Calculated properties

DFT-r2SCAN run on Cu2Mg2Ca3As4 (P-3m1), constrained to the Sr3Mg2Cu2As4 lattice finished: calculated smallest direct gap = 0.581 eV
DFT-r2SCAN run on Nb2IrPd (P4/mmm) (remark: doubtful) finished: resistivity from phonons at 300 K (in the basal plane) = 18.73 μΩ cm, resistivity from phonons at 300 K (along c) = 24.75 μΩ cm, electron-phonon coupling constant λ = 0.844, electrons' mean free path at 300 K = 4.968 nm
DFT-r2SCAN run on tetragonal Fe2B (I4/mcm) finished: lattice constant a = 5.088 Å, lattice constant c = 4.237 Å, density = 7.417 g/cm³, mean distance to the nearest neighbour = 2.153 Å, shortest distance from Fe to its first shell of neighbours = 2.170 Å, longest distance from Fe to its first shell of neighbours = 2.719 Å [experiment: a = 5.1, c = 4.24 Å (CuAl2 type (C16)), density = 7.3 g/cm³ (tetragonal)]
DFT-PBEsol run on Ge2Sn4SiC (Amm2), +1.6% uniaxial strain along [100] finished: lowest optical phonon at the zone centre (negative if imaginary) = 38.47 cm⁻¹
DFT (LDA) run on Sr4As (Pm-3m) finished: formation energy = -0.47 eV/atom
DFT-PBEsol run on GeCu (P63/mmc) finished: resistivity from phonons at 300 K (in the basal plane) = 8.275 μΩ cm, resistivity from phonons at 300 K (along c) = 10.48 μΩ cm, electron-phonon coupling constant λ = 0.541, electrons' mean free path at 300 K = 8.975 nm
rVV10 run on AgBrCl (P21/m), [010] axis strained uniaxially by +1% finished: volume = 26.3 Å³/atom
DFT-HSE06 run on BaNi3Li2 (P6/mmm), on the lattice of BaNi3Zn2 finished: magnetic moment = 0.06 μB/atom
PBEsol+SOC run on MnN (I4/mmm) finished: calculated band gap = 0.00 eV
DFT-PBEsol run on Zn3Cd2S4Se (R3m) finished: hole mass (harmonic mean over directions) = 0.339 m_e, shear modulus (Hill average) = 24.12 GPa, Young's modulus (Hill average) = 64.60 GPa, elastic constant C11 = 98.78 GPa, elastic constant C12 = 51.46 GPa
optB88-vdW run on K3AuO2 (Ibam) (remark: doubtful: it includes the strain energy of another functional's geometry) finished: formation energy = -1.23 eV/atom
DFT-PBEsol run on B6N2P2SbAs (P1) (remark: without LO-TO splitting) finished: highest zone-center phonon = 1311 cm-1
vdW-DF-cx run on CdZn4Te5 (I-4m2) finished: volume = 30.3 Å³/atom
DFT-HSE06 run on RbCuSe (P63/mmc) finished: density = 4.758 g/cm³, mean distance to the nearest neighbour = 2.808 Å, lattice constant a = 4.223 Å, lattice constant c = 10.30 Å, mean distance from the Rb site to its 12 nearest neighbours = 3.547 Å
DFT-HSE06 run on LiSePS (Pm) finished: lowest optical phonon at the zone centre (negative if imaginary) = 112.6 cm⁻¹
DFT (LDA) run on SnLiAs (R-3m) finished: volume = 21.1 Å³/atom
DFT-PBEsol run on Ta2PdSi2 (Immm) finished: elastic Debye temperature = 422.7 K
vdW-DF2 run on NaKPH (P3m1) finished: electron effective mass = 0.24 m_e
DFT-r2SCAN run on ScGe2 (Cmcm), [001] axis strained uniaxially by +3.6% finished: lattice constant a = 3.834 Å, lattice constant b = 14.91 Å, lattice constant c = 3.925 Å, density = 5.632 g/cm³, mean distance to the nearest neighbour = 2.718 Å, shortest distance from Ge to its first shell of neighbours = 2.580 Å
DFT-PBEsol run on BaSr2CaSeS3 (Pm) (remark: doubtful) finished: electron effective mass = 0.40 m_e
DFT-PBEsol run on ZnGaScO4 (R3m), constrained to the InGaZnO4 lattice finished: lowest optical phonon at the zone centre (negative if imaginary) = 102.1 cm⁻¹, mean electronic relative permittivity = 4.524, long-wavelength refractive index (mean over directions) = 2.127, birefringence (extraordinary less ordinary index) = -0.015
DFT-PBEsol run on Ca2BaSeO6 (R-3) finished: bulk modulus = 102 GPa
r2SCAN+D3(BJ) run on InCl2I (C2/m) finished: density = 3.589 g/cm³, mean distance to the nearest neighbour = 2.453 Å, lattice constant a = 12.77 Å, lattice constant b = 7.006 Å, lattice constant c = 7.811 Å, β of the conventional cell = 124.1 °
RPA@r2SCAN run on TiIrRhSn (I-4m2) finished: energy of mixing from TiRh2Sn and TiIr2Sn in the I4/mmm structure = -12.55 meV/atom
Stillinger-Weber (force field) run on Cd2HgSTe2 (Imm2) finished: lowest optical phonon at the zone centre (negative if imaginary) = 56.41 cm⁻¹
DFT-PBEsol run on TiZn2Si (P4/mmm) finished: elastic constant C13 = 78.12 GPa, elastic constant C33 = 218.3 GPa, elastic constant C44 = 87.84 GPa, Drude plasma energy (mean over directions) = 5.135 eV, Drude plasma energy (in the basal plane) = 5.485 eV, Drude plasma energy (along c) = 4.351 eV
DFT-HSE06 run on Sn3SeTe2 (P-3m1), constrained to the Pb3SeTe2 lattice finished: calculated band gap = 0.30 eV
AM05 run on Ti2GeSi2 (Immm) finished: formation energy = -0.57 eV/atom
DFT-r2SCAN run on CdCaGe (P4/nmm), constrained to the CaMgGe lattice (remark: without LO-TO splitting) finished: highest zone-center phonon = 190 cm-1
DFT-HSE06 run on Y6ZnAg (I4/mmm) finished: density of states within about 0.4 eV of the Fermi level = 1.092 states/eV per atom, shear modulus (Hill average) = 22.85 GPa, Young's modulus (Hill average) = 58.52 GPa, highest zone-centre vibration of the computed cell = 151.3 cm⁻¹, energy of mixing from Y3Zn and Y3Ag in the P4/mmm structure = 5.657 meV/atom, Poisson's ratio (Hill average) = 0.281
DFT-PBEsol run on AgSr2Ba2 (P4/mmm) finished: bulk modulus = 16 GPa
DFT-r2SCAN run on Cu2SrSe2 (P-3m1) finished: volume = 21.0 Å³/atom